Li2CaZrAs4 in P4mm, no. 99, Mg_Li, x_Mg = 12.5% by r²SCAN -> a-axis lattice constant 3.828 angstrom, lattice constant c 10.53 angstrom, average bond length at the dopant site (8 nearest neighbors) 2.693 angstrom, relative change in volume per atom 1.046 %
Y5Ru2Ga in Fmmm, no. 69, Zn_Ga, sublattice concentration 1/4 by r²SCAN -> density of states N(E) averaged over approximately EF ± 0.4 eV 0.704 states/eV per atom
Li2IrCl6 in R-3, no. 148, ultrathin sheet, number of layers: 1 by rVV10 -> magnetic moment per atom 0.11 μB per atom
vacancy-ordered double perovskite Cs2HfBr6 in Fm-3m, (111) surface, 6.2 Å film by HSE -> theoretical Eg (direct) 4.685 eV
Y3ScIn4 (110) in P4/mmm, no. 123, thickness t = 10.3 Å by AM05 -> density of states N(E) averaged over approximately EF ± 0.2 eV 0.902 states/eV per atom
AgAuCl4, neutral v_Cl (2-fold site) in a sheet, 36-atom supercell, referenced to the pure elements by HSE -> energy of formation 1.32 eV
Ti12AgZn3 in P4/mmm, no. 123, Cu_Zn (site 2 of 2), sublattice concentration 1/6 by HSE -> energy of substitution 0.66 eV
HfZrSe2H4 in Pm by GGA-PBEsol -> HfSeH2–ZrSeH2 mixing energy (R3m endmembers as reference) -0.699 meV atom⁻¹
PbAt2 in C2/m, no. 12, Br_At, sublattice concentration 1/24 by r2SCAN+rVV10 -> a-axis lattice constant 7.956 angstrom, b 4.600 angstrom, lattice constant c 7.756 angstrom, average bond length at the dopant site (3 nearest neighbors) 3.073 angstrom, relative change in volume per atom -0.691 %
Pd3AuZn4 in P4/mmm, (110) surface, 8.2 Å film by r²SCAN -> specific surface energy 1.35 J/m^2
AlB3N4 in R3m, no. 160 by BEEF-vdW -> theoretical E_gap 3.21 eV
Ba2Ag in I4/mmm, no. 139 by MACE-MPA-0 (machine-learned potential) -> average volume per atom 45.1 Å^3/atom
ScPd5S in P4/mmm, no. 123, neutral Sc_i, 28-atom supercell, referenced to the pure elements by r2SCAN+rVV10+SOC -> energy of formation -0.49 eV
ScMoB2 in Amm2, no. 38 by GGA-PBEsol -> formation energy -0.64 eV per atom
MgLa2Y (110) in P4mm, no. 99, thickness t = 5.2 Å by MS-B86bl (remark: doubtful: it includes the strain energy of another functional's geometry) -> specific surface energy 0.77 J/m^2
double perovskite Sr2AlTaO6, Bi_Sr, sublattice concentration 1/8 by optB88-vdW -> theoretical largest energy gap near the Fermi level 2.844 eV, theoretical energy gap between occupied and unoccupied states 0.285 eV
TaFeAs in Pnma, no. 62, Sc_Ta, sublattice concentration 1/8 by r2SCAN+SOC -> density of states N(E) averaged over approximately EF ± 0.4 eV 0.538 states/eV per atom
Ba2Au3Zn4Sn in C222, no. 21 by r2SCAN+rVV10 -> density of states N(E) averaged over approximately EF ± 0.4 eV 0.471 states/eV per atom
Ta3Ru2Al (110) in P4/mmm, no. 123, thickness t = 8.4 Å by r²SCAN -> density of states N(E) averaged over approximately EF ± 0.2 eV 0.557 states/eV per atom
HfTeSe4 in P2/m, no. 10 by LDA (remark: doubtful: it includes the strain energy of another functional's geometry) -> formation energy -0.63 eV per atom
Mg3S2Se in Cc, no. 9, neutral Se_Mg (site 1 of 3), 48-atom supercell, referenced to the pure elements by BEEF-vdW -> energy of formation 4.60 eV
MgAuIn in F-43m, (110) surface, 6.8 Å film by r2SCAN+SOC -> specific surface energy 0.92 J/m^2
In2Al2NAs3 in Amm2, neutral As-on-N antisite, 32-atom cell, from the pure elements by GGA-PBEsol -> energy of formation -0.54 eV
Zr4TaC4 in I4/m, (100) surface, 7.3 Å film by HISS (remark: doubtful: it includes the strain energy of another functional's geometry) -> specific surface energy 2.48 J/m^2